Simulation summary

Sc₂CuAg in Fm3̄m, cubic was studied in PET-OMat-S (machine-learned potential), where its GH equals 27.27 GPa, its isotropic Young's modulus in the Voigt–Reuss–Hill (VRH) scheme equals 73.55 GPa, its max. Γ phonon freq. (computed cell) equals 211.6 cm⁻¹, its VRH Poisson's ratio equals 0.349, its isotropic aggregate VP equals 4.512 km s⁻¹ and its vt (polycrystal) equals 2.175 km s⁻¹. Within GFN1-xTB (tight binding), HfGeSi4N8 in Pm is found to have a GH of 41.17 GPa, an isotropic Young's modulus in the Voigt–Reuss–Hill (VRH) scheme of 111.3 GPa, a max. Γ phonon freq. (computed cell) of 984.3 cm⁻¹, a VRH Poisson's ratio of 0.352, an isotropic aggregate VP of 6.231 km s⁻¹ and a vt (polycrystal) of 2.981 km s⁻¹. Within SevenNet-0 (machine-learned potential), CsMgBr₃ in R3̄m, rhombohedral is found to have a GH of 7.35 GPa, an isotropic Young's modulus in the Voigt–Reuss–Hill (VRH) scheme of 19.13 GPa, a second-order elastic constant C11 of 25.68 GPa, a second-order elastic constant C12 of 11.16 GPa, a second-order elastic constant C13 of 8.43 GPa and a second-order elastic constant C33 of 38.26 GPa. Within r2SCAN, ScInGa2O6 in R3 is found to have a GH of 81.66 GPa, an isotropic Young's modulus in the Voigt–Reuss–Hill (VRH) scheme of 214.3 GPa, a max. Γ phonon freq. (computed cell) of 659.2 cm⁻¹, a VRH Poisson's ratio of 0.312, an isotropic aggregate VP of 7.014 km s⁻¹ and a vt (polycrystal) of 3.666 km s⁻¹.